DFT results

According to harmonic transition-state theory on RPBE//rev-vdW-DF2, the dissociation of adsorbed SiHCl2 into adsorbed SiHCl and Cl on Si/Ti-terminated C54 TiSi2(131) (a < b < c setting) (remark: no saddle, as the path falls straight to the products) has a log10 of the forward rate constant in s⁻¹ (200 °C) of 13.0, a log10 of the forward rate constant in s⁻¹ (300 °C) of 13.1, a log10 of the forward rate constant in s⁻¹ (400 °C) of 13.1 and a log10 of the backward rate constant in s⁻¹ (300 °C, per site at unit coverages) of 4.3.

At the harmonic transition-state theory on rev-vdW-DF2 level, ZrI4* + H* ⟶ ZrI3* + HI* on the Al-terminated (110) slab of ZrAl3 in the D0₂₃ structure (remark: this method missed its lab check on barriers; the saddle is only one stage's, and another may be higher; DFT didn't follow the whole path) shows a log10 of the forward rate constant in s⁻¹ (200 °C, per site at unit coverages) of -9.5, a log10 of the forward rate constant in s⁻¹ (300 °C, per site at unit coverages) of -5.5, a log10 of the forward rate constant in s⁻¹ (400 °C, per site at unit coverages) of -2.7 and a log10 of the backward rate constant in s⁻¹ (300 °C, per site at unit coverages) of 10.0.

According to harmonic transition-state theory on optB88-vdW//rev-vdW-DF2, the reaction Si(CH3)3(N(C(CH3)(NCH(CH3)2))(CH(CH3)2))* → Si(CH3)2(N(C(CH3)(NCH(CH3)2))(CH(CH3)2))* + CH3* on Co(0001) (remark: the same calculation in rev-vdW-DF2 missed its lab check on barriers) has a log10 of the forward rate constant in s⁻¹ (200 °C) of -6.5, a log10 of the forward rate constant in s⁻¹ (300 °C) of -3.8, a log10 of the forward rate constant in s⁻¹ (400 °C) of -1.9, a log10 of the backward rate constant in s⁻¹ (300 °C, per site at unit coverages) of -8.4 and a log10 of the reaction probability per collision from the gas (300 °C) of -11.7.

At the harmonic transition-state theory on rev-vdW-DF2 level, H2O* + F* → HF* + OH* on Al/Cu-terminated θ-CuAl2(101) (remark: this method missed its lab check on barriers; a lower minimum lies just before the saddle) shows a log10 of the forward rate constant in s⁻¹ (200 °C, per site at unit coverages) of 6.4, a log10 of the forward rate constant in s⁻¹ (300 °C, per site at unit coverages) of 7.7 and a log10 of the forward rate constant in s⁻¹ (400 °C, per site at unit coverages) of 8.7.

At the harmonic transition-state theory on RPBE//rev-vdW-DF2 level, cyclo[CH(SiI3)CHCHCHCH](ads) → C5H5(ads) + SiI3(ads) over Si-terminated Mo5Si3 (110) (remark: the barrier may be far too high, as the path may not begin at the reactant's lowest pose; DFT didn't follow the whole path) shows a log10 of the forward rate constant in s⁻¹ (200 °C) of 6.3, a log10 of the forward rate constant in s⁻¹ (300 °C) of 7.8, a log10 of the forward rate constant in s⁻¹ (400 °C) of 8.8, a log10 of the backward rate constant in s⁻¹ (300 °C, per site at unit coverages) of 7.5 and a log10 of the reaction probability per collision from the gas (300 °C) of -10.9.

At the harmonic transition-state theory on RPBE//rev-vdW-DF2 level, the reaction Zr(CH3)2* + H* → Zr(CH3)* + CH4* on Si-terminated ZrSi2(021) (axes c < a < b) (remark: the saddle is only one stage's, and another may be higher; DFT didn't follow the whole path) shows a log10 of the forward rate constant in s⁻¹ (200 °C, per site at unit coverages) of 3.2, a log10 of the forward rate constant in s⁻¹ (300 °C, per site at unit coverages) of 5.0, a log10 of the forward rate constant in s⁻¹ (400 °C, per site at unit coverages) of 6.3 and a log10 of the backward rate constant in s⁻¹ (300 °C, per site at unit coverages) of -0.6.

At the harmonic transition-state theory on RPBE//rev-vdW-DF2 level, the decomposition of CH3CH(CH3)NCHCH3* into CH3CH(CH3)NCCH3* and H* over Ni/Si-terminated NiSi(010) (lattice constants ordered b < a < c) shows a log10 of the forward rate constant in s⁻¹ (200 °C) of 6.4, a log10 of the forward rate constant in s⁻¹ (300 °C) of 7.7, a log10 of the forward rate constant in s⁻¹ (400 °C) of 8.5, a log10 of the backward rate constant in s⁻¹ (300 °C, per site at unit coverages) of 6.1 and a log10 of the reaction probability per collision from the gas (300 °C) of -5.0.

At the harmonic transition-state theory on rev-vdW-DF2 level, the surface reaction Ni(C2H4)Cl_ads → NiCl_ads + C2H4_ads on NiAl(100), Al termination (remark: this method missed its lab check on barriers) shows a log10 of the forward rate constant in s⁻¹ (200 °C) of 7.3, a log10 of the forward rate constant in s⁻¹ (300 °C) of 8.4, a log10 of the forward rate constant in s⁻¹ (400 °C) of 9.1 and a log10 of the backward rate constant in s⁻¹ (300 °C, per site at unit coverages) of 5.9.